With r2SCAN+rVV10, we obtain for ordered Si0.5Sn0.5 (space group Pm-3m) a formation enthalpy of 0.6 eV/atom.
Calculations on KLiS (space group P63/mmc) with PBE yield a theoretical minimum direct band gap of 2.721 eV.
Calculations on Li2AuGe (space group F-43m) (-0.8% uniaxial strain along [001]) with PBE yield a N(E) within ~0.2 eV of E_F of 0.264 states/eV per atom, an average band velocity magnitude at E_F of 9.562 10⁵ m/s, an energy difference ΔE with respect to the unstrained lattice of 0.076 meV/atom and an axial stress under uniaxial loading (tensile positive) of -0.219 GPa.
Calculations on GeSnO2 (space group P4/nmm) with rev-vdW-DF2 yield a formation enthalpy of -1.3 eV/atom.
Calculations on GePb7Sn4 (space group Cm) with r2SCAN yield a mass density of 7.270 g/cm^3, a ⟨d_NN⟩ of 2.864 angstrom, a unit cell dimension a of 20.76 angstrom, a lattice parameter b of 4.738 angstrom, a length of lattice vector c of 9.535 angstrom and a conventional unit-cell parameter β of 103.3 °.
Calculations on HfNbTi2Si4 (space group Pmmm) (+2% biaxial strain in the (001) plane) with PBEsol yield a volume of 16 A^3/atom.
With r2SCAN, we obtain for Ga3Li (space group Pm-3m) a lowest zone-center optical phonon frequency (negative if imaginary) of 93.88 cm-1.
With SevenNet-l3i5 (machine-learned potential), we obtain for WTaAl10 (space group P312) a volume of 16 A^3/atom.